First-principles data

compound, symmetry, functional, remark, formation energy referenced to the C2/m phases of NbSn₂S₆ and NbSn₂Se₆ [meV/atom]
NbSn2Se5S, Cm, DFT (LDA), doubtful: it includes the strain energy of another functional's geometry, -5.743